DFT results

polar o-HfO$_2$ with 6.25% of the cations replaced by Yb and 1.56% of the O sites left vacant as compensation, all stresses relaxed to zero, one SQS model Hf$_{30}$Yb$_2$O$_{63}$, homogeneous (not domain-wall) switching with polar and spacer layers swapped by GGA-PBEsol (remark: not checked against measurements; another path to the same state is lower) => transition-state energy for polarization switching, relative to the initial polar state 95.4 meV per formula unit
polar orthorhombic (Pca21) ZrO$_2$ with Sn on 3.12% of the cation sites, all stresses relaxed to zero, one SQS model Zr$_{31}$SnO$_{64}$, homogeneous (not domain-wall) switching with polar and spacer layers swapped by r2SCAN+rVV10 (remark: not checked against measurements; the band's highest image may be no saddle; another path to the same state is lower) => transition-state energy for polarization switching, relative to the initial polar state 95.9 meV per formula unit
polar orthorhombic (Pca21) Hf0.5Zr0.5O2 with Ti on 6.25% of the cation sites, (111) film at -1% biaxial strain, one quasi-random Hf15Zr15Ti2O64 cell, uniform polarization reversal with the polar and spacer layers swapping roles by r2SCAN+rVV10 (remark: not checked against measurements; another path to the same state is lower) => transition-state energy for polarization switching, relative to the initial polar state 70.2 meV per formula unit
polar o-Hf$_{0.5}$Zr$_{0.5}$O$_2$ with 3.12% of the cations replaced by Mg and 1.56% of the O sites left vacant as compensation, (001) film, +2% biaxial strain, Zr$_{16}$Hf$_{15}$MgO$_{63}$ SQS cell, homogeneous polarization switching with polar and spacer layers interchanged by GGA-PBEsol (remark: not checked against measurements) => transition-state energy for polarization switching, relative to the initial polar state 15.7 meV per formula unit, E$_{reversed}$ − E$_{initial}$ (dopants fixed in place) 11.4 meV per formula unit, spontaneous polarisation along c, taken as half the switched charge 43.4 μC cm⁻²
wurtzite Al0.75Sc0.25N with Y on 12.5% of the cation sites, stress-free, one quasi-random Al30Sc12Y6N48 cell, lowest unconstrained path found for polarization reversal in 48 formula units by HSE06 on r2SCAN+rVV10 geometries (remark: not checked against measurements) => transition-state energy for polarization switching, relative to the initial polar state 48.1 meV per formula unit
Sc-doped wurtzite GaN (25% of cations replaced), dopants in full columns along [0001], Ga$_{36}$Sc$_{12}$N$_{48}$ cell at zero stress, most favorable ferroelectric switching path found without constraints in 48 formula units by r2SCAN meta-GGA (remark: not checked against measurements) => transition-state energy for polarization switching, relative to the initial polar state 93.1 meV per formula unit
wurtzite GaN containing 16.7 at.% yttrium relative to total cations, zero stress, single Ga$_{40}$Y$_8$N$_{48}$ SQS, homogeneous polarization switching via the nonpolar h-BN-like phase by HSE06 on r2SCAN+rVV10 geometries (remark: not checked against measurements) => transition-state energy for polarization switching, relative to the initial polar state 360.6 meV per formula unit
Pca2₁ ZrO$_2$ with In on 3.12% and Nb on 3.12% of the cation sites, zero external stress, single Zr$_{30}$InNbO$_{64}$ SQS cell, lowest-lying free (unconstrained) switching path found, 32-f.u. cell by r2SCAN+rVV10 (remark: not checked against measurements) => transition-state energy for polarization switching, relative to the initial polar state 36.8 meV per formula unit
polar o-HfO$_2$ with 3.12% of the cations replaced by Mg and 1.56% of the O sites left vacant as compensation, (111) film, -1% biaxial strain, Hf$_{31}$MgO$_{63}$ SQS cell, homogeneous polarization switching with polar and spacer layers interchanged by HSE06 on r2SCAN+rVV10 geometries (remark: not checked against measurements; may be too low, as this method's own top may lie elsewhere; another path to the same state is lower) => transition-state energy for polarization switching, relative to the initial polar state 57.6 meV per formula unit
polar orthorhombic (Pca21) Hf0.5Zr0.5O2 with V on 6.25% of the cation sites and N on 3.12% of the anion sites, stress-free, one quasi-random Hf15Zr15V2O62N2 cell, lowest unconstrained path found for polarization reversal in 32 formula units by DFT-LDA (remark: not checked against measurements) => transition-state energy for polarization switching, relative to the initial polar state 46.4 meV per formula unit
o-HfO$_2$ (Pca2₁, polar), (101) film under 0% biaxial strain, lowest of the unconstrained polarization-reversal paths found, 32 f.u. reversed by r2SCAN+rVV10 (remark: not checked against measurements) => transition-state energy for polarization switching, relative to the initial polar state 61.2 meV per formula unit
wurtzite Al$_{0.75}$Sc$_{0.25}$N containing 2.08 at.% yttrium relative to total cations, zero external stress, single Al$_{35}$Sc$_{12}$YN$_{48}$ SQS cell, lowest-lying free (unconstrained) switching path found, 48-f.u. cell by r2SCAN meta-GGA (remark: not checked against measurements) => transition-state energy for polarization switching, relative to the initial polar state 71.6 meV per formula unit
wurtzite ZnO containing 16.7 at.% magnesium relative to total cations, (0001) thin film, 0% epitaxial strain, one Zn$_{40}$Mg$_8$O$_{48}$ SQS supercell, lowest unconstrained path found for ferroelectric switching of 48 f.u. by r2SCAN+rVV10 (remark: not checked against measurements) => transition-state energy for polarization switching, relative to the initial polar state 64.1 meV per formula unit
wurtzite Zn0.67Mg0.33O with Be on 16.7% of the cation sites, stress-free, one quasi-random Zn24Mg16Be8O48 cell, uniform polarization reversal through the layered hexagonal structure by r2SCAN+rVV10 (remark: not checked against measurements) => transition-state energy for polarization switching, relative to the initial polar state 98.6 meV per formula unit, E$_{reversed}$ − E$_{initial}$ (dopants fixed in place) -0.5 meV per formula unit, spontaneous polarisation along c, taken as half the switched charge 86.4 μC cm⁻²
polar o-ZrO$_2$ with 6.25% of the cations replaced by Sc and 1.56% of the O sites left vacant as compensation, biaxially strained (-3%) (001) film, single Zr$_{30}$Sc$_2$O$_{63}$ SQS, coherent polarization reversal, O-crossing path through Pbcm (cation planes traversed) by r2SCAN+rVV10 (remark: not checked against measurements) => transition-state energy for polarization switching, relative to the initial polar state 98.8 meV per formula unit, E$_{reversed}$ − E$_{initial}$ (dopants fixed in place) 1.4 meV per formula unit, spontaneous polarisation along c, taken as half the switched charge 64.4 μC cm⁻²
wurtzite Ga$_{0.75}$Sc$_{0.25}$N containing 12.5 at.% lutetium relative to total cations, zero stress, single Ga$_{30}$Sc$_{12}$Lu$_6$N$_{48}$ SQS, homogeneous polarization switching via the nonpolar h-BN-like phase by DFT-LDA (remark: not checked against measurements) => transition-state energy for polarization switching, relative to the initial polar state 161.0 meV per formula unit, E$_{reversed}$ − E$_{initial}$ (dopants fixed in place) 3.5 meV per formula unit, spontaneous polarisation along c, taken as half the switched charge 111.1 μC cm⁻²